Simulation summary

Q: What does r2SCAN meta-GGA give for Fe3GaGe2 (P6/mmm, hexagonal)?
A: The density of states at the Fermi energy is 0.30 per eV per atom.

Q: What does r2SCAN+rVV10 give for CsCuScCl5 (C2/c, monoclinic)?
A: The density of states effective mass for electrons is 2.2 m_0, the conduction-band effective DOS at 300 K is 7.9e+19 cm^-3, the ΔE to next CB is 0.13 eV, the effective mass of a hole (m*h) is 7.2 m_0, the hole DOS effective mass is 6.2 m_0 and the 300 K effective density of valence-band states NV is 3.9e+20 cm^-3.

Q: What does r2SCAN meta-GGA give for Zn3SbI3 (Pm)?
A: The non-SOC r2SCAN band gap is 1.50 eV.

Q: What does r2SCAN meta-GGA give for La2Pd3Zn4Sn (P-4m2, tetragonal)?
A: The elastic tensor component C11 is 120 GPa, the elastic tensor component C12 is 65.4 GPa, the elastic tensor component C13 is 87.3 GPa, the elastic tensor component C33 is 125 GPa, the elastic tensor component C44 is 28.1 GPa and the elastic tensor component C66 is 8.4 GPa.

Q: What does r2SCAN meta-GGA give for SmNiGa (Pnma)?
A: The Drude plasma frequency is 3.09 eV, the rms band velocity at the Fermi level is 3.39 ×10⁵ m/s, the ρ0λ product is 18.8 ×10⁻¹⁶ Ω m², the minimum plasma frequency is 2.86 eV, the ωp,max is 3.21 eV and the figure of merit ρλ along the optimal transport axis is 17.6 ×10⁻¹⁶ Ω m².

Task: estimate the r2SCAN meta-GGA result for NaBa3PaO6 (R-3c).
Answer: hull distance 0.0 meV/atom, cohesive energy (E_coh) 5.91 eV per atom, mass per unit volume 6.30 g/cc and DFT+SOC formation energy -3.143 eV per atom

Q: What does r2SCAN meta-GGA give for Mg3PdGa2Al3 (P-62m, hexagonal)?
A: The elastic shear modulus is 19.9 GPa, the E is 55.0 GPa, the Poisson's ratio is 0.38, the mass per unit volume is 4.16 g/cc, the bulk modulus B is 75.5 GPa and the universal anisotropy index (5G_V/GR + KV/KR − 6) is 6.4.

Task: estimate the r2SCAN+rVV10 result for C9H7AgN2 (P21).
Answer: compression modulus 12 GPa

Q: What does r2SCAN meta-GGA give for Sc3Zr3MnSb2 (P-62m)?
A: The Zr–Mn nearest-neighbor distance is 2.68 Å, the Zr–Sb nearest-neighbor distance is 3.01 Å and the Sc–Mn nearest-neighbor distance is 3.06 Å.

Task: estimate the r2SCAN meta-GGA result for zircon-type dysprosium vanadate.
Answer: V–O nearest-neighbor distance 1.71 Å and Dy–O nearest-neighbor distance 2.30 Å

Q: What does r2SCAN meta-GGA give for Ra2BiIrO6 (Fm-3m, cubic)?
A: The L* (CIELAB colour) is 59, the CIELAB a* (+ red, − green) is -1, the CIELAB b* is -7 and the chroma (C*ab) is 7.

Task: estimate the r2SCAN+rVV10 result for SrAu3Bi3 (P6_3/m, hexagonal).
Answer: elastic tensor component C11 66.5 GPa, elastic tensor component C12 40.2 GPa, elastic tensor component C13 51.3 GPa, elastic tensor component C33 102 GPa and elastic tensor component C44 22.2 GPa

Task: estimate the r2SCAN meta-GGA result for La2CuAu (Pmn2_1, orthorhombic).
Answer: heat of formation -0.5 eV per atom

Q: What does r2SCAN meta-GGA give for CuMg4Al9Si9O36 (P2, monoclinic)?
A: The electron occupation of the 3d subshell per copper atom is 9.9, the occupied Cu 3d band center relative to the valence band maximum is -0.53 eV, the electron occupation of the 3p subshell per aluminum atom is 0.7, the occupied Al 3p band center relative to the valence band maximum is -5.58 eV, the electron occupation of the 3p subshell per silicon atom is 0.9 and the occupied Si 3p band center relative to the valence band maximum is -6.55 eV.

Q: What does r2SCAN meta-GGA give for Sc2V4Fe3C3 (C2/c, monoclinic)?
A: The main component Vzz of the EFG tensor at Sc is -1.04 ×10²¹ V/m², the Sc-site field-gradient asymmetry parameter is 0.62, the abs(CQ) for Sc is 5.54 MHz and the max. NQR freq. (Sc) is 1.14 MHz.

Q: What does r2SCAN meta-GGA give for SrAlSn3 (C2/m)?
A: The V/N is 28 A^3/atom.